Within optB88-vdW//rev-vdW-DF2, the reaction MoH2Cp2* → MoHCp2* + H* on Mo/Si-terminated tetragonal MoSi2(110) (remark: the same calculation in rev-vdW-DF2 missed its lab check) is found to have an intrinsic activation energy of the surface step, from the adsorbed reactant of 0.34 eV and a TS energy vs. gas-phase reactant of -2.50 eV.

A Cd(Mg) center in periclase (magnesium oxide) (charge +1, spin 1/2, about D2h symmetry, nucleus: Mg with 6 O at 2.05 to 2.12 Å, 2.12 Å from the atom with the most spin, mean of 2 alike) was studied in PBEsol on HSE06 geometries (remark: the isotropic part lacks core polarization), where its isotropic HFCC of magnesium-25 equals 0.21 MHz and its axial component b of the ²⁵Mg hyperfine tensor (A_∥ = A_iso + 2b) equals -0.31 MHz.

gaseous BCpMe2 (name: (cyclopentadienyl)dimethylborane) was studied in r2SCAN-D4//ωB97X-D3(BJ) (remark: not checked against measurements), where its IP_vert equals 8.21 eV, its adiabatic ionization energy equals 7.82 eV, its adiabatic electron affinity (AEA) equals 0.25 eV and its VDE of the anion equals 0.74 eV.

the reaction Cu(acac)2* → Cu(acac)* + acac* on Al-terminated θ-CuAl2(001) precovered with 1.6 CH3CH(CH2)CH3 per nm² (1.83 nm² cell, acac: acetylacetonate) was studied in rev-vdW-DF2 (remark: this method missed its lab check on clean surfaces' barriers; the surface itself rearranges; a bond is so stretched that an adsorbate may be little more than its pieces; the layer rearranges into a lower form than its reference; an adsorbed state may be short-lived; it may split as it lands; counts from the reactant's rearranged layer), where its intrinsic activation energy of the surface step, from the adsorbed reactant equals 0.04 eV.